{"compound": "Na4Mn3ZnF12", "space_group": "Im-3m", "method": "PBE+U", "magnetic moment [μB/atom]": 0.2}
{"compound": "TiFe3Al2", "space_group": "P4/mmm", "method": "PBEsol", "density of states within about 0.2 eV of the Fermi level [states/eV per atom]": 0.989, "spin polarisation near the Fermi level [%]": -54.78, "largest spin moment on one atom [μB]": 0.951}